[LAK] hexagonal Ru2Zr (P63/mmc, hexagonal), r2SCAN structure: ballistic conductance per area (across the (0001) plane) = 0.556 ×10¹⁵ S/m², ballistic conductance per area (across the (10-10) plane) = 0.446 ×10¹⁵ S/m², ballistic conductance per area (across the (11-20) plane) = 0.453 ×10¹⁵ S/m², ballistic conductance per area (across the (10-11) plane) = 0.496 ×10¹⁵ S/m²
[r2SCAN+rVV10] AlMe3 adsorbed on GaN(0001), with NH2 on three in four of the top Ga atoms and NH3 on the rest, coverage 0.95 per nm², intact (remark: the slab has an unscreened polarization field): net Bader charge on the adsorbate = 0.00 e, vacuum level shift on adsorption = 1.02 eV
[HSE06] c-elemental silicon, Zn_Si center, in its lowest form at each charge (remark: the spin is unsure): change in formation energy at a hydrostatic volume change of -1.5% (charge 0) = 32 meV, change in formation energy at a hydrostatic volume change of +1.5% (charge 0) = -35 meV, change in formation energy at -2% biaxial strain in the (001) plane in the most favourable orientation (charge 0) = -110 meV, change in formation energy at +2% biaxial strain in the (001) plane in the most favourable orientation (charge 0) = -140 meV, change in formation energy at -1% strain under uniaxial stress along [110] in the most favourable orientation (charge 0) = -21 meV, change in formation energy at +1% strain under uniaxial stress along [110] in the most favourable orientation (charge 0) = -65 meV
[PBEsol] α-cristobalite SiO2(101) with 4.9 single silanols per nm², band of the O-H stretch of weakly hydrogen-bonded OH bonded to Si (one mode per cell) at the reacting site after the step O-HfCl3* + H2S → O-HfCl2(SH)* + HCl (earlier: HfCl4 binds at O-H and loses Cl as HCl), 1.6 nm² cell (remark: the product may have lower forms): mean length of the stretching bonds = 0.999 Å
[r²SCAN] cubic wolfram (Im-3m, cubic), under a constant hydrostatic tension of 2 GPa, in tension along [100], other stresses relaxed, stress and strain counted from the hydrostatic state: true tensile stress (at 1% tensile strain) = 4.42 GPa, true tensile stress (at 2.5% tensile strain) = 10.4 GPa, true tensile stress (at 5% tensile strain) = 18.7 GPa, true tensile stress (at 7.5% tensile strain) = 25.2 GPa, true tensile stress (at 10% tensile strain) = 29.4 GPa, true tensile stress (at 12.5% tensile strain) = 30.8 GPa
[RPBE on r2SCAN geometries] cubic titanium(IV) carbide (Fm-3m, cubic), slip by 1/6[-1-12] on the (111) plane (remark: not checked against measurements; the energy rises all the way to the end): unstable stacking fault energy (relaxed only along the normal) = 2671 mJ/m²
[CCSD(T)//ωB97X-D3(BJ)] the gas-phase dissociation CFClI → CFCl + I (remark: not checked against measurements): bond dissociation energy at 0 K = 1.15 eV
[ωB97M-V//r2SCAN+rVV10] OH-terminated amorphous Al2O3 (7.2 OH nm⁻²), reaction GeCl4 → GeCl3* + Cl*, 1.11 nm² cell (remark: not checked against measurements; a product has no bond to the surface, and might desorb; one patch of a glass that a learned potential made; the slab has a lower form): reaction energy (from the separated reactants to the adsorbed products) = -1.09 eV
[r²SCAN] a-InGaZnO4 obtained at a quenching rate of 3 K ps⁻¹, O atom (bonded to 1 In, 1 Ga and 1 Zn; to 2 In, 1 Ga and 1 Zn without the defect; 3.89 Å from the defect) at an O vacancy holding one H (charge +1; as H on metal; the missing O was bonded to 2 In, 1 Ga and 1 Zn; nearest metals Ga at 1.6 Å, Zn at 2.0 Å, In at 2.2 Å, In at 2.6 Å and Zn at 3.3 Å) (remark: not checked against measurements; a learned potential made the glass; without the cell's charged background, about 0.2 eV higher per unit of positive charge; with the core hole its sign may differ): initial-state O 1s binding-energy shift (relative to its element's mean in the defect-free film) = -0.18 eV, initial-state O 1s binding-energy shift (relative to the same atom without the defect) = -0.38 eV
[r2SCAN + one-dimensional multiphonon theory with HSE06 coupling] monoclinic hafnium(IV) oxide, Sn_Hf center, net spin 0 μB at charge 0 and 1 μB at charge -1 (remark: one charge is never the lowest (negative U); from an extrapolated curve; near or past the s-wave limit, so it only shows fast capture; such values missed their lab check badly, and real capture can be far faster): direct multiphonon capture cross-section at 300 K (electron capture at charge 0) = 2e-14 cm²
[HISS + transition-state theory with r2SCAN prefactors] interstitial H in amorphous In-Ga-Zn-O with an In:Ga:Zn atomic ratio of 2:2:1, 168-atom sample no. 8 (remark: a learned potential made the glass; the activation energy is too high, to judge by measurements): activation energy of the defect's diffusivity (charge +1, 100 to 400 °C) = 1.35 eV, log10 of the diffusivity's Arrhenius prefactor in cm²/s (charge +1, 100 to 400 °C) = -0.7
[RPBE] interstitial O at the coincidence interface of B20 CoSi(001) with Ta-terminated WC-type TaN(0001), one solute atom per 1.54 nm², matched at 8:21 surface cells, rotated by 0°, TaN strained by -0.5% and -1.5% (remark: the same calculation in r2SCAN missed its lab check; an idealized interface, with no sites tried inside the TaN; the interface was relaxed in a higher electronic state; the host has moments that may be an artifact; the conductor would break within itself first): Rice-Wang change in the work of separation per solute atom (negative if embrittling) (solute on the TaN fracture surface) = -3.00 eV
[r2SCAN+rVV10//rev-vdW-DF2] Mo(N(CH3)2)2 adsorbed on Mo(111) (remark: the same calculation in rev-vdW-DF2 missed its lab check): formation energy (against Mo(s), CH4(g), NH3(g) and H2(g)) = 1.18 eV
[r²SCAN] amorphous multicomponent oxide with In, Ga and Zn cations in a mole ratio of 1:3:2, O atom (bonded to 2 In and 2 Ga at 1.96 to 2.33 Å), defect-free, quenched sample 1 (remark: such values missed their lab check; a learned potential made the glass): quadrupole coupling C_Q of ¹⁷O = 2.61 MHz, field-gradient asymmetry η = 0.49
[B2GP-PLYP-D3(BJ)//ωB97X-D3(BJ)] gas-phase ion-pair formation e⁻ + SiMe3(iPr) → SiMe2(iPr)⁺ + CH3⁻ + e⁻ (remark: not checked against measurements): thermochemical threshold energy at 0 K = 9.95 eV
[r2SCAN+rVV10] methylated silica glass (SiCOH) with equal numbers of methyl groups and Si atoms (simulation cell Si22C22O33H66), one H2O molecule, at one cell's bottleneck, centred 1.65 Å from the nearest atom of the undisturbed glass, closest contact H to H 2.07 Å, at the transition state (remark: the glass is a bond-switching model; a lower path may be missing): Bader charge of the molecule = -0.02 e, longest bond length in the molecule = 0.971 Å, largest displacement of an atom of the glass = 1.27 Å, strain energy of the glass = 0.22 eV